Computed values

Within r2SCAN meta-GGA, ZrNb₂Ge₂ (P4/mbm) is found to have a ⟨q_Bader⟩(Zr) of 1.21 e, a ⟨q_Bader⟩(Nb) of 0.64 e and a ⟨q_Bader⟩(Ge) of -1.25 e.
Within r2SCAN meta-GGA, La5Ni2Al (I4/mcm) is found to have a ⟨q_Bader⟩(La) of 0.90 e, a ⟨q_Bader⟩(Ni) of -1.42 e and a ⟨q_Bader⟩(Al) of -1.66 e.
Within r2SCAN+rVV10, C₆H₁₄F₂MoN₂O₄ (C2/c) is found to have a ⟨q_Bader⟩(N) of -1.32 e, a ⟨q_Bader⟩(H) of 0.08 e, a ⟨q_Bader⟩(Mo) of 2.86 e, a ⟨q_Bader⟩(C) of 0.70 e, a ⟨q_Bader⟩(O) of -1.06 e and a ⟨q_Bader⟩(F) of -0.68 e.
Within r2SCAN+rVV10, Cs₂TlNbS₄ (C2/m) is found to have a ⟨q_Bader⟩(Cs) of 0.83 e, a ⟨q_Bader⟩(Tl) of 0.58 e, a ⟨q_Bader⟩(Nb) of 1.91 e and a ⟨q_Bader⟩(S) of -1.04 e.
Within r2SCAN+rVV10, C₁₂H₁₄N₂O₄SZn (P-1) is found to have a ⟨q_Bader⟩(N) of -1.35 e, a ⟨q_Bader⟩(H) of 0.15 e, a ⟨q_Bader⟩(Zn) of 1.33 e, a ⟨q_Bader⟩(C) of 0.16 e, a ⟨q_Bader⟩(O) of -1.34 e and a ⟨q_Bader⟩(S) of 2.59 e.
Within r2SCAN meta-GGA, MnPt₉Sn₂ (P4/mmm) is found to have a ⟨q_Bader⟩(Mn) of 1.13 e, a ⟨q_Bader⟩(Pt) of -0.40 e and a ⟨q_Bader⟩(Sn) of 1.24 e.
Within r2SCAN+rVV10, K3NdAs2S8 (C2/c) is found to have a ⟨q_Bader⟩(K) of 0.84 e, a ⟨q_Bader⟩(Nd) of 1.97 e, a ⟨q_Bader⟩(As) of 1.20 e and a ⟨q_Bader⟩(S) of -0.86 e.
BiMn₂SnO₆ (P1) was studied in r2SCAN+U, where its ⟨q_Bader⟩(Bi) equals 1.97 e, its ⟨q_Bader⟩(Mn) equals 1.67 e, its ⟨q_Bader⟩(Sn) equals 2.52 e and its ⟨q_Bader⟩(O) equals -1.30 e.
Within r2SCAN+rVV10, Ce₄GePo₃ (I4/mmm) is found to have a ⟨q_Bader⟩(Ce) of 1.46 e, a ⟨q_Bader⟩(Ge) of -1.89 e and a ⟨q_Bader⟩(Po) of -1.31 e.
BaO (barium oxide) (P6₃/mmc) was studied in r2SCAN meta-GGA, where its ⟨q_Bader⟩(Ba) equals 1.47 e and its ⟨q_Bader⟩(O) equals -1.47 e.
Within r2SCAN+rVV10, Na₂In₂Te₃Se (C2) is found to have a ⟨q_Bader⟩(Na) of 0.85 e, a ⟨q_Bader⟩(In) of 0.94 e, a ⟨q_Bader⟩(Te) of -0.85 e and a ⟨q_Bader⟩(Se) of -1.02 e.
Within r2SCAN meta-GGA, La₃NiPd₃ (Imm2) is found to have a ⟨q_Bader⟩(La) of 1.41 e, a ⟨q_Bader⟩(Ni) of -0.64 e and a ⟨q_Bader⟩(Pd) of -1.19 e.
Within r2SCAN+rVV10, PdSeICl (P-1) is found to have a ⟨q_Bader⟩(Pd) of 0.40 e, a ⟨q_Bader⟩(Se) of 0.07 e, a ⟨q_Bader⟩(I) of 0.02 e and a ⟨q_Bader⟩(Cl) of -0.49 e.
Sc₈AgTe₃ (Pm) was studied in r2SCAN meta-GGA, where its ⟨q_Bader⟩(Sc) equals 0.97 e, its ⟨q_Bader⟩(Ag) equals -2.59 e and its ⟨q_Bader⟩(Te) equals -1.72 e.
Within r2SCAN meta-GGA, Na₂ZnSe₂ (Ibam) is found to have a ⟨q_Bader⟩(Na) of 0.86 e, a ⟨q_Bader⟩(Zn) of 0.74 e and a ⟨q_Bader⟩(Se) of -1.23 e.
SrNi₂P₄ (I4/mmm) was studied in r2SCAN meta-GGA, where its ⟨q_Bader⟩(Sr) equals 1.48 e, its ⟨q_Bader⟩(Ni) equals 0.02 e and its ⟨q_Bader⟩(P) equals -0.38 e.
Within r2SCAN meta-GGA, BaNbF₇ (P2₁/m) is found to have a ⟨q_Bader⟩(Ba) of 1.79 e, a ⟨q_Bader⟩(Nb) of 3.16 e and a ⟨q_Bader⟩(F) of -0.71 e.
Mg₂In₆Ga (C2/m) was studied in r2SCAN meta-GGA, where its ⟨q_Bader⟩(Mg) equals 1.41 e, its ⟨q_Bader⟩(In) equals -0.31 e and its ⟨q_Bader⟩(Ga) equals -0.96 e.
Within r2SCAN meta-GGA, V₆SnP (Pm-3) is found to have a ⟨q_Bader⟩(V) of 0.48 e, a ⟨q_Bader⟩(Sn) of -1.28 e and a ⟨q_Bader⟩(P) of -1.58 e.
Within r2SCAN meta-GGA, AmCm₃Zr₄O₁₄ (R-3m) is found to have a ⟨q_Bader⟩(Am) of 2.11 e, an average Bader charge of Cm of 2.16 e, a ⟨q_Bader⟩(Zr) of 2.68 e and a ⟨q_Bader⟩(O) of -1.38 e.
Within r2SCAN meta-GGA, MnCoRhGa (F-43m) is found to have a ⟨q_Bader⟩(Mn) of 0.72 e, a ⟨q_Bader⟩(Co) of -0.13 e, a ⟨q_Bader⟩(Rh) of -0.96 e and a ⟨q_Bader⟩(Ga) of 0.37 e.
NiCr₁₁S₁₆ (P-1) was studied in r2SCAN meta-GGA, where its ⟨q_Bader⟩(Ni) equals 0.79 e, its ⟨q_Bader⟩(Cr) equals 1.35 e and its ⟨q_Bader⟩(S) equals -0.98 e.
BaSrIr₂Si₂ (P4mm) was studied in r2SCAN+rVV10, where its ⟨q_Bader⟩(Ba) equals 1.05 e, its ⟨q_Bader⟩(Sr) equals 1.15 e, its ⟨q_Bader⟩(Ir) equals -1.54 e and its ⟨q_Bader⟩(Si) equals 0.44 e.
Within r2SCAN meta-GGA, Sc₂NiCu (P4/mmm) is found to have a ⟨q_Bader⟩(Sc) of 1.49 e, a ⟨q_Bader⟩(Ni) of -1.56 e and a ⟨q_Bader⟩(Cu) of -1.42 e.
Co2NiPt (I-4m2) was studied in r2SCAN meta-GGA, where its ⟨q_Bader⟩(Co) equals 0.37 e, its ⟨q_Bader⟩(Ni) equals 0.11 e and its ⟨q_Bader⟩(Pt) equals -0.85 e.
Within r2SCAN meta-GGA, Ni₆CuZn (P-6m2) is found to have a ⟨q_Bader⟩(Ni) of -0.05 e, a ⟨q_Bader⟩(Cu) of 0.03 e and a ⟨q_Bader⟩(Zn) of 0.30 e.
Within r2SCAN meta-GGA, V₂W₃ (P-1) is found to have a ⟨q_Bader⟩(V) of 0.73 e and a ⟨q_Bader⟩(W) of -0.49 e.
Within r2SCAN meta-GGA, CrMn₆GaN₂ (P4/mmm) is found to have a ⟨q_Bader⟩(Cr) of 0.15 e, a ⟨q_Bader⟩(Mn) of 0.64 e, a ⟨q_Bader⟩(Ga) of -0.62 e and a ⟨q_Bader⟩(N) of -1.67 e.
CaHf₂TiN₄ (Imma) was studied in r2SCAN meta-GGA, where its ⟨q_Bader⟩(Ca) equals 1.37 e, its ⟨q_Bader⟩(Hf) equals 2.23 e, its ⟨q_Bader⟩(Ti) equals 1.77 e and its ⟨q_Bader⟩(N) equals -1.90 e.
Within r2SCAN meta-GGA, Ti₃Pd₂Al₂ (R-3m) is found to have a ⟨q_Bader⟩(Ti) of 0.97 e, a ⟨q_Bader⟩(Pd) of -2.09 e and a ⟨q_Bader⟩(Al) of 0.64 e.
Ti₃Rh₄Sn (Pmma) was studied in r2SCAN meta-GGA, where its ⟨q_Bader⟩(Ti) equals 1.46 e, its ⟨q_Bader⟩(Rh) equals -1.19 e and its ⟨q_Bader⟩(Sn) equals 0.37 e.
Within r2SCAN+U, Zn₅MnO₄(BO₃)₂ (Pmc2₁) is found to have a ⟨q_Bader⟩(Zn) of 1.39 e, a ⟨q_Bader⟩(Mn) of 1.95 e, a ⟨q_Bader⟩(B) of 2.41 e and a ⟨q_Bader⟩(O) of -1.37 e.